First-principles data

Formula & Case & Functional & Remark & Result \\
\hline
amorphous HfO$_{2}$ with a surface OH density of 6.7 nm⁻² & N atom (bonded to H and 2 C, and to Hf of the surface) of intact adsorbed HNMe2, adsorbed at an areal density of 0.84/nm² & r2SCAN+rVV10 & one small patch, and a learned potential made the glass & nitrogen–hydrogen bond length 1.02 Å; nitrogen–carbon bond length 1.47 Å; adsorbate–surface N–Hf bond length 2.43 Å; height above the topmost non-hydrogen atom of the adsorbate-free surface -1.2 Å \\
bare cubic TaN(100), distorted & N atom (in C3H10NSi; bonded to H and Si, and to Ta of the surface) of reacted SiMe3(NHSiMe3) (split into C3H10NSi (on Ta) and C3H9Si (on Ta)), coverage 0.65 per nm² & r2SCAN+rVV10 & the thin slab distorts; the surface is metastable, as it has a lower form; other products may be lower & nitrogen–hydrogen bond length 1.02 Å; nitrogen–silicon bond length 1.72 Å; adsorbate–surface N–Ta bond length 2.02 Å; height above the topmost non-hydrogen atom of the adsorbate-free surface 1.6 Å \\
β-Si3N4(0001) with 6.0 NH2 and 6.0 NH per nm² & N atom (in H4HfN2; bonded to 2 H and Hf; one of 2 alike) of the adsorbed product of the step N-H* + N-Hf(NH2)3* → (N)2Hf(NH2)2* + NH3 (earlier: HfCl4 binds at N-H and loses Cl as HCl, then NH3 replaces the grafted group's Cl with NH2, releasing HCl (three times)), coverage 0.67 per nm² & r2SCAN+rVV10 & the product may have lower forms & nitrogen–hydrogen bond length 1.01 Å; nitrogen–hafnium bond length 2.07 Å; height above the topmost non-hydrogen atom of the adsorbate-free surface 2.4 Å \\
low-cristobalite SiO$_{2}$ (101) facet terminated by single silanols at 4.9/nm² & N atom (in CHNO; bonded to H and C, and to Si of the surface) of reacted HNCO (turned into CH2NO2 (with OH from the slab, on Si)), adsorbed at an areal density of 0.61/nm² & r2SCAN+rVV10 & other products may be lower & nitrogen–hydrogen bond length 1.01 Å; nitrogen–carbon bond length 1.36 Å; adsorbate–surface N–Si bond length 1.74 Å; height above the topmost non-hydrogen atom of the adsorbate-free surface 0.1 Å \\
adsorbate-free Mo(110) & N atom (bonded to H and 2 Si, and to Mo of the surface) of intact adsorbed SiMe3(NHSiMe3), adsorbed at an areal density of 0.89/nm² & r2SCAN+rVV10 & - & nitrogen–hydrogen bond length 1.03 Å; nitrogen–silicon bond length 1.79 Å; adsorbate–surface N–Mo bond length 2.61 Å; height above the topmost non-hydrogen atom of the adsorbate-free surface 2.8 Å \\
clean (10$\bar{1}$0)-oriented GaN surface & surface N atom (bonded to H and 3 Ga; level with the adsorbate-free surface's top heavy atom) beside reacted EtOH (split into C2H5O (on Ga) and H (on N)), adsorbed at an areal density of 1.01/nm² & r2SCAN+rVV10 & other products may be lower & nitrogen–hydrogen bond length 1.02 Å; shortest N-Ga bond distance 1.93 Å; maximum bond distance r$_{max}$(N–Ga) 1.96 Å \\
Ru(0001)-(1×1)-H with H in all fcc hollows & N atom (bonded to 2 H and C, and to Ru of the surface) of intact adsorbed BuNH2, adsorbed at an areal density of 0.99/nm² & r2SCAN+rVV10 & - & nitrogen–hydrogen bond length 1.02 Å; nitrogen–carbon bond length 1.48 Å; adsorbate–surface N–Ru bond length 2.41 Å; height above the topmost non-hydrogen atom of the adsorbate-free surface 2.5 Å \\
amorphous Al$_{2}$O$_{3}$ with a surface OH density of 7.2 nm⁻² & N atom (bonded to H and 2 C) of intact adsorbed imidazole, adsorbed at an areal density of 0.90/nm² & r2SCAN+rVV10 & one small patch, and a learned potential made the glass; the surface is metastable, as it has a lower form & nitrogen–hydrogen bond length 1.01 Å; shortest N-C bond distance 1.35 Å; maximum bond distance r$_{max}$(N–C) 1.38 Å; height above the topmost non-hydrogen atom of the adsorbate-free surface 1.8 Å \\
OH/H-terminated Si(100)-(2×1) (one of each per dimer, all OH on the same side of the dimer row) & N atom (in C11H24N3Zr; bonded to H, 2 C and Zr) of reacted ZrCp(NMe2)3 (turned into C11H24N3Zr (with H from the slab, on O)), adsorbed at an areal density of 0.85/nm² & r2SCAN+rVV10 & other products may be lower & nitrogen–hydrogen bond length 1.02 Å; nitrogen–carbon bond length 1.47 Å; nitrogen–zirconium bond length 2.51 Å; height above the topmost non-hydrogen atom of the adsorbate-free surface 2.2 Å \\
clean amorphous InGaZnO$_{4}$ surface & N atom (bonded to H and 2 C, and to Zn of the surface; donating an H bond to O) of intact adsorbed HNMe2, adsorbed at an areal density of 0.86/nm² & r2SCAN+rVV10 & one small patch, and a learned potential made the glass & nitrogen–hydrogen bond length 1.03 Å; shortest N-C bond distance 1.47 Å; maximum bond distance r$_{max}$(N–C) 1.48 Å; adsorbate–surface N–Zn bond length 2.04 Å; hydrogen-bond distance from the donated H to the O acceptor 2.04 Å; height above the topmost non-hydrogen atom of the adsorbate-free surface 0.4 Å \\
2H-tungsten(IV) selenide & nitrogen–hydrogen complex (N$_\text{Se}$–H$_\text{i}$), 2H phase, experimental lattice constants, charge state 0, C_3v symmetry & HSE06 hybrid DFT & - & d(N–H) at the defect 1.014 Å \\
Ir(111) with one fcc-bound O atom per four top-layer Ir atoms (2×2 periodicity) & N atom (bonded to 2 H and N; donating an H bond to O) of intact adsorbed N2H4, adsorbed at an areal density of 0.98/nm² & r2SCAN+rVV10 & - & nitrogen–hydrogen bond length 1.02 Å; nitrogen–nitrogen bond length 1.44 Å; hydrogen-bond distance from the donated H to the O acceptor 2.08 Å; height above the topmost non-hydrogen atom of the adsorbate-free surface 1.8 Å \\